Calculated properties

crystal & symmetry & system & method & remark & result \\
\hline
Y2PtAg & Amm2 & - & PET-OMAD-S (machine-learned potential) & - & frequency of the lowest Γ-point optical mode (negative values denote imaginary frequencies) 85.38 cm⁻¹ \\
GaIn$_{4}$As$_{4}$Sb & R3m & - & DFT (r2SCAN) & - & frequency of the lowest Γ-point optical mode (negative values denote imaginary frequencies) 31.61 cm⁻¹ \\
Fe2CoNiPd4P4 & I-42m & +2.25% shear strain between [100] and [001] & DFT (PBEsol) & - & frequency of the lowest Γ-point optical mode (negative values denote imaginary frequencies) 66.82 cm⁻¹ \\
BAl$_{4}$Sb$_{5}$ & I$\bar{4}$ & - & MACE-MPA-0 (machine-learned potential) & - & frequency of the lowest Γ-point optical mode (negative values denote imaginary frequencies) 77.38 cm⁻¹ \\
MgY4Se7 & Cm & +3% uniaxial strain along [010] & DFT (PBEsol) & - & frequency of the lowest Γ-point optical mode (negative values denote imaginary frequencies) 43.82 cm⁻¹ \\
NiMgO$_{2}$ & I4$_{1}$/amd & (001) in-plane biaxial strain of +1% & MACE-MPA-0 (machine-learned potential) & not the ground state & frequency of the lowest Γ-point optical mode (negative values denote imaginary frequencies) 171.7 cm⁻¹ \\
Cd3Hg3Se2Te4 & Cm & +2.4% uniaxial strain along [010] & DFT (r2SCAN) & - & frequency of the lowest Γ-point optical mode (negative values denote imaginary frequencies) 18.53 cm⁻¹ \\
Mo$_{3}$AlV$_{4}$ & Fmmm & - & DFT (r2SCAN) & - & frequency of the lowest Γ-point optical mode (negative values denote imaginary frequencies) 136.6 cm⁻¹ \\
CaRbSb & P4/nmm & - & DFT (PBEsol) & - & frequency of the lowest Γ-point optical mode (negative values denote imaginary frequencies) 46.35 cm⁻¹; average ε$_{∞}$ 6.215; long-wavelength index of refraction (isotropic average) 2.493 \\
ordered Mg$_{0.4}$Zn$_{0.6}$S & R3m & - & DFT (r2SCAN) & - & frequency of the lowest Γ-point optical mode (negative values denote imaginary frequencies) 48.01 cm⁻¹; average ε$_{∞}$ 4.697; long-wavelength index of refraction (isotropic average) 2.167; refractive index difference n$_{e}$ − n$_{o}$ -0.028 \\
ordered Si$_{0.5}$Ge$_{0.125}$Sn$_{0.375}$ & Pmm2 & (010) in-plane biaxial strain of +1.6% & GFN1-xTB (tight binding) & - & frequency of the lowest Γ-point optical mode (negative values denote imaginary frequencies) 44.70 cm⁻¹ \\
Al$_{2}$In$_{3}$Sb$_{2}$As$_{3}$ & R3m & - & PET-MAD-S 1.6 (machine-learned potential) & - & frequency of the lowest Γ-point optical mode (negative values denote imaginary frequencies) 30.11 cm⁻¹ \\
KFrBr$_{2}$ & R$\bar{3}$m & using the FrKI$_{2}$ cell parameters & DFT (r2SCAN) & - & frequency of the lowest Γ-point optical mode (negative values denote imaginary frequencies) 33.29 cm⁻¹ \\
PtPd2Au & P4/mmm & - & EAM (force field) & - & frequency of the lowest Γ-point optical mode (negative values denote imaginary frequencies) 95.55 cm⁻¹ \\
Hg2Zn3S5 & R3m & - & DFT (r2SCAN) & - & frequency of the lowest Γ-point optical mode (negative values denote imaginary frequencies) 17.62 cm⁻¹; lattice contribution to the thermal conductivity normal to the c axis at 300 K 1.543 W/(m K); average κ$_{L}$ at 300 K (isotopically pure) 1.160 W/(m K) \\
SnHgCu$_{2}$Se$_{2}$Te$_{2}$ & Fmm2 & uniaxial ε_[010] = +1%, ε$_{⊥}$ = 0 & DFT (r2SCAN) & - & frequency of the lowest Γ-point optical mode (negative values denote imaginary frequencies) 31.19 cm⁻¹ \\